DFT results

[TM] As2S5 in C2/m: electron effective mass = 0.33 m_e
[DFT-r2SCAN] Ca1 La1 P1 Te1 in R3m: electron effective mass = 0.40 m_e